Simulation summary

Sn₂PtS₃Se₃ (P3m1) / rVV10 / stiffness matrix element C44: 11.30 GPa / νH: 0.281
Sr3AsCl3 (Pm-3m) / DFT-PBEsol / stiffness matrix element C44: 15.27 GPa / νH: 0.238 / aggregate compressional wave velocity VP: 4.384 km s⁻¹ / transverse elastic wave velocity in the polycrystal: 2.572 km s⁻¹ / Debye temperature derived from elastic moduli: 269.5 K